DFT results

Calculations on TiP in Fm3̄m with HISS (remark: without LO-TO splitting) yield a highest-frequency Γ mode without LO–TO splitting of 362 cm-1.
With PET-MAD-S 1.6 (machine-learned potential), we obtain for BaAgGaSn₂ in I4̄m2 (remark: without LO-TO splitting) a highest-frequency Γ mode without LO–TO splitting of 160 cm-1.